Calculations on L10 MnPd (space group P4/mmm, no. 123) with r2SCAN yield a calculated density of 9.12 g/cm³, an energy relative to the most stable decomposition products of -79 meV per atom, a cohesive energy of 4.21 eV/atom and an electronic density of states at the Fermi level N(EF) of 0.11 per eV per atom. With r2SCAN+U, we obtain for TlCuO (space group P2_1/c, no. 14) a calculated density of 8.28 g/cm³ and an energy relative to the most stable decomposition products of 21 meV per atom. With r2SCAN, we obtain for ZnGaAsS (space group Pmm2, no. 25) a calculated density of 4.75 g/cm³, an energy relative to the most stable decomposition products of 24 meV per atom and a cohesive energy of 3.23 eV/atom. Calculations on ReIrB4 (space group Pmma, no. 51) with r2SCAN yield a calculated density of 12.73 g/cm³, a cohesive energy of 6.84 eV/atom and an electronic density of states at the Fermi level N(EF) of 0.271 per eV per atom. Calculations on Mn3CoB4 (space group Pm, no. 6) with r2SCAN yield a calculated density of 6.79 g/cm³, an energy relative to the most stable decomposition products of 38 meV per atom, a cohesive energy of 5.28 eV/atom and an electronic density of states at the Fermi level N(EF) of 0.32 per eV per atom. Calculations on Zn3Al (space group P4/mmm, no. 123) with r2SCAN yield a calculated density of 6.24 g/cm³, an energy relative to the most stable decomposition products of 36 meV per atom, a cohesive energy of 1.97 eV/atom and an electronic density of states at the Fermi level N(EF) of 0.31 per eV per atom. With r2SCAN, we obtain for Be3Si3O6N2 (space group R3, no. 146) a calculated density of 3.00 g/cm³, an energy relative to the most stable decomposition products of 72 meV per atom and a cohesive energy of 6.23 eV/atom. Calculations on ScNi2Cu2Zn (space group Cmmm, no. 65) with PBEsol yield a calculated density of 7.41 g/cm³, an energy relative to the most stable decomposition products of 51 meV per atom and an electronic density of states at the Fermi level N(EF) of 0.64 per eV per atom. Calculations on BaIr2P2 (space group P3_221, no. 154) with r2SCAN yield a calculated density of 9.90 g/cm³ and a cohesive energy of 5.60 eV/atom. Calculations on LiCd4AlAs4 (space group P-42m) with r2SCAN yield a calculated density of 5.58 g/cm³, an energy relative to the most stable decomposition products of 125 meV per atom, a cohesive energy of 2.36 eV/atom and an electronic density of states at the Fermi level N(EF) of 0.11 per eV per atom. With r2SCAN, we obtain for WSiC2 (space group P6_3/mmc, no. 194) a calculated density of 10.64 g/cm³, a cohesive energy of 6.72 eV/atom and an electronic density of states at the Fermi level N(EF) of 0.043 per eV per atom. With r2SCAN, we obtain for Y3GeSe2 (space group Immm, no. 71) a calculated density of 5.59 g/cm³, an energy relative to the most stable decomposition products of -8 meV per atom, a cohesive energy of 5.37 eV/atom and an electronic density of states at the Fermi level N(EF) of 0.27 per eV per atom. With r2SCAN, we obtain for K4Cu3Zn4Ge3As13 (space group R3, no. 146) a calculated density of 5.06 g/cm³, an energy relative to the most stable decomposition products of 68 meV per atom, a cohesive energy of 2.86 eV/atom and an electronic density of states at the Fermi level N(EF) of 0.02 per eV per atom. With r2SCAN, we obtain for Ba2Zn5O7 (space group Pmn2_1, no. 31) a calculated density of 6.20 g/cm³, an energy relative to the most stable decomposition products of 34 meV per atom and a cohesive energy of 4.20 eV/atom. Calculations on CaSi3F (space group P-3m1, no. 164) with r2SCAN yield a calculated density of 2.52 g/cm³, an energy relative to the most stable decomposition products of 34 meV per atom and a cohesive energy of 4.76 eV/atom. With r2SCAN+rVV10, we obtain for Sr2CuSi (space group R3m, no. 160) a calculated density of 3.53 g/cm³, an energy relative to the most stable decomposition products of 19 meV per atom, a cohesive energy of 3.55 eV/atom and an electronic density of states at the Fermi level N(EF) of 0.71 per eV per atom. With r2SCAN, we obtain for In8PbSb (space group P4/m, no. 83) a calculated density of 7.62 g/cm³, a cohesive energy of 2.43 eV/atom and an electronic density of states at the Fermi level N(EF) of 0.441 per eV per atom. Calculations on KAlSb4 (space group Pnma) with r2SCAN+rVV10 yield a calculated density of 4.66 g/cm³ and a cohesive energy of 2.95 eV/atom. With r2SCAN, we obtain for InNbO2F (space group P4mm, no. 99) a calculated density of 6.05 g/cm³, a cohesive energy of 5.26 eV/atom and an electronic density of states at the Fermi level N(EF) of 0.20 per eV per atom. Calculations on LaAuAl3 (space group I4mm, no. 107) with r2SCAN yield a calculated density of 6.64 g/cm³, an energy relative to the most stable decomposition products of -49 meV per atom, a cohesive energy of 4.35 eV/atom and an electronic density of states at the Fermi level N(EF) of 0.24 per eV per atom. Calculations on Tl2Pb2Zr2TaNbO12 (space group Pm, no. 6) with r2SCAN yield a calculated density of 8.75 g/cm³, an energy relative to the most stable decomposition products of 28 meV per atom and a cohesive energy of 6.04 eV/atom. Calculations on Ca4TlSn3 (space group P4/mmm) with r2SCAN yield a calculated density of 5.24 g/cm³, an energy relative to the most stable decomposition products of 71 meV per atom, a cohesive energy of 3.15 eV/atom and an electronic density of states at the Fermi level N(EF) of 0.47 per eV per atom. With r2SCAN, we obtain for NbSn (space group P6/mmm) a calculated density of 7.52 g/cm³, an energy relative to the most stable decomposition products of 60 meV per atom, a cohesive energy of 4.92 eV/atom and an electronic density of states at the Fermi level N(EF) of 0.59 per eV per atom. Calculations on YThH4 (space group I41/amd) with PBEsol yield a calculated density of 7.27 g/cm³, an energy relative to the most stable decomposition products of 1 meV per atom and an electronic density of states at the Fermi level N(EF) of 0.23 per eV per atom.